Calculated properties

Formula  Case  Method  Remark  Lower limit of log10 of the uptake rate on Cu(111) over that on AlN (150 °C)  Lower limit of log10 of the uptake rate on Cu(111) over that on AlN (250 °C)  Lower limit of log10 of the uptake rate on Cu(111) over that on AlN (350 °C)  Upper limit of log10 of the uptake rate on Cu(111) over that on AlN (150 °C)  Upper limit of log10 of the uptake rate on Cu(111) over that on AlN (250 °C)  Upper limit of log10 of the uptake rate on Cu(111) over that on AlN (350 °C)
bare Cu(111) versus AlN(0001), with NH<sub>2</sub> on three in four of the top Al atoms and NH<sub>3</sub> on the rest  initial uptake of tetrakis(tert-butoxo)hafnium with no inhibitor, precursor supplied at 10 Pa  transition-state theory on optB88-vdW//r2SCAN+rVV10 (no better than guessing on published processes)  r2SCAN+rVV10 missed its lab check on sticking probabilities; first steps on ideal surfaces, not a film's selectivity; the limits are for a further step that takes 1 s or no time; this approach missed its lab check on selectivity  -0.5  4.5  2.4  7.3  7.5  6.8